{"compound": "V3TiO8", "space_group": "P1", "system": "iron-for-vanadium substitution (Fe_V) (site 1 of 3), site fraction 1/9", "method": "r²SCAN", "a-axis lattice constant [Å]": 3.665, "b-axis length [Å]": 6.332, "c [Å]": 6.491, "average distance from the impurity site to the 6 nearest atoms [Å]": 2.004, "lattice volume change on a per-atom basis [%]": 0.651}
{"compound": "TiNa2O3", "system": "(001)-oriented film, with a thickness of about 8 Å", "method": "GGA-PBEsol", "a-axis lattice constant [Å]": 6.459, "b-axis length [Å]": 9.913, "⟨dNN⟩ [Å]": 1.947, "separation of the outermost nuclei along the surface normal [Å]": 7.259}
{"compound": "Al7Cu2Sc3", "space_group": "C2/m", "method": "r²SCAN", "a-axis lattice constant [Å]": 9.198, "b-axis length [Å]": 5.310, "c [Å]": 8.784}
{"compound": "CrSeBr", "space_group": "Pmmn", "method": "rVV10", "a-axis lattice constant [Å]": 3.668, "b-axis length [Å]": 5.090, "c [Å]": 7.768, "crystallographic density Dx [g/cc]": 4.829, "⟨dNN⟩ [Å]": 2.543, "average spacing between adjacent layers [Å]": 7.768}
{"compound": "TiHf3N4", "space_group": "P4/mmm", "system": "carbon-for-nitrogen substitution (CN) (next to 2 Hf and 4 Ti), site fraction 1/16", "method": "r²SCAN", "a-axis lattice constant [Å]": 3.164, "c [Å]": 8.963, "average distance from the impurity site to the 6 nearest atoms [Å]": 2.152, "lattice volume change on a per-atom basis [%]": 0.472}
{"compound": "Ru2LaSb2", "space_group": "I4/mmm", "method": "r²SCAN", "a-axis lattice constant [Å]": 4.446, "c [Å]": 11.14, "crystallographic density Dx [g/cc]": 8.817, "⟨dNN⟩ [Å]": 2.756, "min. internuclear distance [Å]": 2.576}
{"compound": "TaSnPt2Se8", "space_group": "Pm", "method": "r²SCAN+D3(BJ)", "a-axis lattice constant [Å]": 5.875, "b-axis length [Å]": 3.686, "c [Å]": 12.95, "crystallographic density Dx [g/cc]": 7.825, "⟨dNN⟩ [Å]": 2.542, "conventional unit cell angle β [deg]": 90.64}
{"compound": "Al4PdIr3La2", "space_group": "P-4m2", "system": "platinum-for-palladium substitution (PtPd), site fraction 1/4", "method": "r²SCAN", "a-axis lattice constant [Å]": 4.260, "c [Å]": 10.47, "average distance from the impurity site to the 4 nearest atoms [Å]": 2.483, "lattice volume change on a per-atom basis [%]": -0.087}
{"compound": "La4Mg3Ge", "space_group": "P4/mmm", "system": "lead-for-magnesium substitution (PbMg) (14-fold site), site fraction 1/12", "method": "r²SCAN", "a-axis lattice constant [Å]": 3.981, "c [Å]": 15.24, "average distance from the impurity site to the 14 nearest atoms [Å]": 3.701, "lattice volume change on a per-atom basis [%]": 0.052}
{"compound": "Al4GaInAs6", "space_group": "P3m1", "method": "r²SCAN", "a-axis lattice constant [Å]": 4.051, "c [Å]": 20.05}
{"compound": "Nb4Ta", "space_group": "I4/m", "system": "molybdenum-for-tantalum substitution (MoTa), site fraction 1/5", "method": "r²SCAN", "a-axis lattice constant [Å]": 7.370, "c [Å]": 3.297, "average distance from the impurity site to the 8 nearest atoms [Å]": 2.824, "lattice volume change on a per-atom basis [%]": -0.627}
{"compound": "L10 IrNb", "system": "silver-for-niobium substitution (AgNb), site fraction 1/16", "method": "r²SCAN", "a-axis lattice constant [Å]": 2.861, "c [Å]": 3.861, "average distance from the impurity site to the 12 nearest atoms [Å]": 2.814, "lattice volume change on a per-atom basis [%]": -0.184}